Simulation summary

r2SCAN predicts that a neutral C vacancy (next to 6 Ti) in Ti3VSi2C2 in P3m1 (32-atom cell) has an average outward breathing displacement of the defect's nearest neighbours of 0.052 Å and a maximum atomic displacement in the host lattice of 0.053 Å.